Computed values

When a substitutional Sr impurity at the Mo site (Sr_Mo) in 3R-molybdenum disulphide is calculated with HSE06, the distance from the Sr atom to its nearest neighbour, S (charge 0) is 2.69 Å, the displacement of the Sr atom from the lattice site (charge 0) is 0.13 Å, the distance from the Sr atom to its nearest neighbour, S (charge -1) is 2.69 Å, the displacement of the Sr atom from the lattice site (charge -1) is 0.06 Å, the distance from the Sr atom to its nearest neighbour, S (charge -2) is 2.68 Å and the displacement of the Sr atom from the lattice site (charge -2) is 0.03 Å.